r2SCAN run on LiAc2NpS5 (Cmc21) finished: EFG Vzz (Li) = 0.145 ×10²¹ V/m², lithium electric field gradient (EFG) asymmetry parameter = 0.34, magnitude of the Li quadrupole coupling constant = 0.141 MHz, highest zero-field quadrupole resonance frequency of the Li nuclei = 0.072 MHz
r2SCAN+rVV10 run on monoclinic Pd₃CoTe₈ (C2/m) finished: EFG Vzz (Co) = 1.69 ×10²¹ V/m², cobalt electric field gradient (EFG) asymmetry parameter = 0.28, magnitude of the Co quadrupole coupling constant = 17.2 MHz, highest zero-field quadrupole resonance frequency of the Co nuclei = 3.65 MHz
r2SCAN run on ScZr4In5 (P4/mmm) finished: EFG Vzz (Sc) = 1.05 ×10²¹ V/m², scandium electric field gradient (EFG) asymmetry parameter = 0.00, magnitude of the Sc quadrupole coupling constant = 5.59 MHz, highest zero-field quadrupole resonance frequency of the Sc nuclei = 1.20 MHz
r2SCAN+rVV10 run on TaMo4Se10 (P1) finished: EFG Vzz (Ta) = -17.5 ×10²¹ V/m², tantalum electric field gradient (EFG) asymmetry parameter = 0.06, magnitude of the Ta quadrupole coupling constant = 1341 MHz, highest zero-field quadrupole resonance frequency of the Ta nuclei = 287 MHz
r2SCAN run on cubic SiP₂ finished: EFG Vzz (Si) = -0.10 ×10²¹ V/m², silicon electric field gradient (EFG) asymmetry parameter = 0.00, EFG Vzz (P) = 5.03 ×10²¹ V/m², phosphorus electric field gradient (EFG) asymmetry parameter = 0.00
r2SCAN+U run on tetragonal WCs₃F₈ (I4̄2m) finished: EFG Vzz (W) = 20.2 ×10²¹ V/m², tungsten electric field gradient (EFG) asymmetry parameter = 0.00
r2SCAN+rVV10 run on monoclinic SrSn₂Cl₆·5H₂O (C2/c) finished: EFG Vzz (Sr) = 2.35 ×10²¹ V/m², strontium electric field gradient (EFG) asymmetry parameter = 0.42, magnitude of the Sr quadrupole coupling constant = 17.3 MHz, highest zero-field quadrupole resonance frequency of the Sr nuclei = 2.85 MHz, EFG Vzz (Sn) = -9.75 ×10²¹ V/m², tin electric field gradient (EFG) asymmetry parameter = 0.46
r2SCAN+U+rVV10 run on rhombohedral MnHgF₂ (R3̄m) finished: EFG Vzz (Mn) = 4.79 ×10²¹ V/m², manganese electric field gradient (EFG) asymmetry parameter = 0.00, magnitude of the Mn quadrupole coupling constant = 38.2 MHz, highest zero-field quadrupole resonance frequency of the Mn nuclei = 11.5 MHz, EFG Vzz (F) = -3.40 ×10²¹ V/m², fluorine electric field gradient (EFG) asymmetry parameter = 0.00
r2SCAN run on hexagonal Al₃PdIrNiZr₃ (P6̄) finished: EFG Vzz (Zr) = 4.54 ×10²¹ V/m², zirconium electric field gradient (EFG) asymmetry parameter = 0.21, magnitude of the Zr quadrupole coupling constant = 19.3 MHz, highest zero-field quadrupole resonance frequency of the Zr nuclei = 5.74 MHz, EFG Vzz (Ni) = 3.58 ×10²¹ V/m², nickel electric field gradient (EFG) asymmetry parameter = 0.00
r2SCAN run on orthorhombic Ni₆NbSb (Pmm2) finished: EFG Vzz (Nb) = 3.75 ×10²¹ V/m², niobium electric field gradient (EFG) asymmetry parameter = 0.50, magnitude of the Nb quadrupole coupling constant = 29.0 MHz, highest zero-field quadrupole resonance frequency of the Nb nuclei = 4.74 MHz, EFG Vzz (Sb) = 1.50 ×10²¹ V/m², antimony electric field gradient (EFG) asymmetry parameter = 0.34
r2SCAN run on tetragonal Ni₄Ti₃As₄ (I4̄2m) finished: EFG Vzz (Ni) = -3.17 ×10²¹ V/m², nickel electric field gradient (EFG) asymmetry parameter = 0.14, magnitude of the Ni quadrupole coupling constant = 12.4 MHz, highest zero-field quadrupole resonance frequency of the Ni nuclei = 6.24 MHz
r2SCAN run on tetragonal ZnNi₄Sr₂Ge₃ (P4̄m2) finished: EFG Vzz (Sr) = -1.15 ×10²¹ V/m², strontium electric field gradient (EFG) asymmetry parameter = 0.19, magnitude of the Sr quadrupole coupling constant = 8.50 MHz, highest zero-field quadrupole resonance frequency of the Sr nuclei = 1.41 MHz, EFG Vzz (Zn) = 3.27 ×10²¹ V/m², zinc electric field gradient (EFG) asymmetry parameter = 0.00
r2SCAN run on trigonal CsK₂HoP₂O₈ (P3̄m1) finished: EFG Vzz (Cs) = -0.22 ×10²¹ V/m², cesium electric field gradient (EFG) asymmetry parameter = 0.00, magnitude of the Cs quadrupole coupling constant = 0.018 MHz, highest zero-field quadrupole resonance frequency of the Cs nuclei = 0.004 MHz, EFG Vzz (K) = -0.098 ×10²¹ V/m², potassium electric field gradient (EFG) asymmetry parameter = 0.00
r2SCAN run on CuZn2MnS4 (I-42m) finished: EFG Vzz (S) = -0.99 ×10²¹ V/m², sulfur electric field gradient (EFG) asymmetry parameter = 0.28, magnitude of the S quadrupole coupling constant = 1.66 MHz, highest zero-field quadrupole resonance frequency of the S nuclei = 0.843 MHz
r2SCAN run on tetragonal Ga₂InY (P4/mmm) finished: EFG Vzz (Ga) = 7.39 ×10²¹ V/m², gallium electric field gradient (EFG) asymmetry parameter = 0.23, magnitude of the Ga quadrupole coupling constant = 30.5 MHz, highest zero-field quadrupole resonance frequency of the Ga nuclei = 15.4 MHz
r2SCAN run on trigonal IrCrSrO₆ (P312) finished: EFG Vzz (Sr) = -4.29 ×10²¹ V/m², strontium electric field gradient (EFG) asymmetry parameter = 0.20, magnitude of the Sr quadrupole coupling constant = 31.6 MHz, highest zero-field quadrupole resonance frequency of the Sr nuclei = 5.25 MHz, EFG Vzz (Cr) = -3.68 ×10²¹ V/m², chromium electric field gradient (EFG) asymmetry parameter = 0.42
r2SCAN+U run on monoclinic K₂NiN₄O₁₂ (Cc) finished: EFG Vzz (Ni) = 1.78 ×10²¹ V/m², nickel electric field gradient (EFG) asymmetry parameter = 0.36, magnitude of the Ni quadrupole coupling constant = 6.96 MHz, highest zero-field quadrupole resonance frequency of the Ni nuclei = 3.56 MHz
r2SCAN run on monoclinic PdRh₃Ge₄ (Pm) finished: EFG Vzz (Pd) = 6.09 ×10²¹ V/m², palladium electric field gradient (EFG) asymmetry parameter = 0.25, magnitude of the Pd quadrupole coupling constant = 97.2 MHz, highest zero-field quadrupole resonance frequency of the Pd nuclei = 28.8 MHz
r2SCAN run on Ba3AgBi2O9 (P-3m1) finished: EFG Vzz (Ag) = -1.36 ×10²¹ V/m², silver electric field gradient (EFG) asymmetry parameter = 0.00, EFG Vzz (Bi) = 1.45 ×10²¹ V/m², bismuth electric field gradient (EFG) asymmetry parameter = 0.00, magnitude of the Bi quadrupole coupling constant = 14.8 MHz, highest zero-field quadrupole resonance frequency of the Bi nuclei = 2.47 MHz
r2SCAN run on TlAg2PO4 (I222) finished: EFG Vzz (Tl) = -7.17 ×10²¹ V/m², thallium electric field gradient (EFG) asymmetry parameter = 0.35, EFG Vzz (Ag) = 8.16 ×10²¹ V/m², silver electric field gradient (EFG) asymmetry parameter = 0.72, EFG Vzz (P) = -0.155 ×10²¹ V/m², phosphorus electric field gradient (EFG) asymmetry parameter = 0.66
r2SCAN+rVV10 run on monoclinic In₃Tl₂RbCl₆ (C2/m) finished: EFG Vzz (Rb) = -0.65 ×10²¹ V/m², rubidium electric field gradient (EFG) asymmetry parameter = 0.58, magnitude of the Rb quadrupole coupling constant = 2.11 MHz, highest zero-field quadrupole resonance frequency of the Rb nuclei = 1.11 MHz, EFG Vzz (Tl) = 1.14 ×10²¹ V/m², thallium electric field gradient (EFG) asymmetry parameter = 0.27
r2SCAN run on trigonal Al₃Fe₈Hf (P3m1) finished: EFG Vzz (Hf) = -3.56 ×10²¹ V/m², hafnium electric field gradient (EFG) asymmetry parameter = 0.00, magnitude of the Hf quadrupole coupling constant = 290 MHz, highest zero-field quadrupole resonance frequency of the Hf nuclei = 62.2 MHz
r2SCAN run on Ba2Ag3In (Cm) finished: EFG Vzz (In) = 7.17 ×10²¹ V/m², indium electric field gradient (EFG) asymmetry parameter = 0.07, magnitude of the In quadrupole coupling constant = 134 MHz, highest zero-field quadrupole resonance frequency of the In nuclei = 22.3 MHz
r2SCAN+rVV10 run on orthorhombic MnAg₂GeTe₄ (Pmn2₁) finished: EFG Vzz (Ge) = 0.89 ×10²¹ V/m², germanium electric field gradient (EFG) asymmetry parameter = 0.68, magnitude of the Ge quadrupole coupling constant = 4.20 MHz, highest zero-field quadrupole resonance frequency of the Ge nuclei = 0.673 MHz